Calculated properties

[DFT-PBEsol] Cd2SSe in R3m, no. 160: mean electron mass = 0.07 electron masses
[GLLB-SC] tetragonal perovskite barium titanate, -1.5% uniaxial strain along [001]: mean electron mass = 0.87 electron masses [measured: unstrained BaTiO3 (P4mm): electron mass = 6.5 m_e]
[vdW-DF-cx] TiO2-II in Pbcn, -1% uniaxial strain along [010] (remark: doubtful): mean electron mass = 1.97 electron masses [measured: unstrained TiO2 (anatase, I41/amd): electron mass = 1 m_e (single crystal)]
[DFT-PBEsol] SnSi2O6 in C222, no. 21, on the lattice of GeSi2O6: mean electron mass = 0.69 electron masses